* InBr2I [P-1, no. 2], at 2 GPa: r2SCAN+D3(BJ) (remark: without LO-TO splitting) highest zone-center phonon 252 cm⁻¹
* Ta-Nb compound TaNb4 [R-3m, no. 166]: PBEsol (remark: without LO-TO splitting) highest zone-center phonon 194 cm⁻¹
* cubic ReO3 [Pm-3m, no. 221], at 12 GPa: HSEsol (remark: without LO-TO splitting) highest zone-center phonon 820 cm⁻¹
* Ba-Cd-Al compound BaCdAl [I4/mmm, no. 139]: HSE06 (remark: without LO-TO splitting) highest zone-center phonon 220 cm⁻¹
* CuAgHgSnSe2Te2 [C2, no. 5], (010) plane strained biaxially by +1.6%, remaining dimensions unchanged: PET-OMat-S (machine-learned potential) (remark: without LO-TO splitting) highest zone-center phonon 182 cm⁻¹
* Ta2GaC MAX phase [P63/mmc], +2.4% biaxial strain in the (0001) plane, other dimensions held: PBEsol (remark: without LO-TO splitting) highest zone-center phonon 653 cm⁻¹
* Mg3Hg5S6Se2 [P3m1, no. 156]: r2SCAN (remark: without LO-TO splitting) highest zone-center phonon 382 cm⁻¹
* mercury fluoride HgF2 [Pnma, no. 62]: HSE06 (remark: without LO-TO splitting) highest zone-center phonon 380 cm⁻¹